First-principles data

| formula | space group | method | cell volume per atom [A^3/atom] |
|---|---|---|---|
| Yb2RhOsO6 | C2/m | r2SCAN | 11.7 |
| CoZrSc2 | #123 | r2SCAN | 19.7 |